First-principles data

* FePd2Au intermetallic in P4/mmm: r2SCAN Fe local moment 3.43 μ_B, Pd local moment 0.28 μ_B
* PtCrO4 (platinum chromium oxide) in I41md: r2SCAN Pt local moment -0.08 μ_B, Cr local moment 1.94 μ_B
* RbRu2O8 in R-3m: r2SCAN Ru local moment 0.20 μ_B
* Fe4Ni5Rh4 intermetallic in I4/m: r2SCAN Fe local moment 3.23 μ_B, Rh local moment 0.79 μ_B
* VNi14Zn intermetallic in P4/mmm: r2SCAN V local moment -0.63 μ_B
* Fr2Cu3NiF10 in P-1: r2SCAN+U Ni local moment -1.72 μ_B
* Y4AuTe (yttrium gold telluride) in Pnma: r2SCAN Au local moment 0.04 μ_B
* FeO24Sb3V6 in R3: r2SCAN+U Fe local moment 4.02 μ_B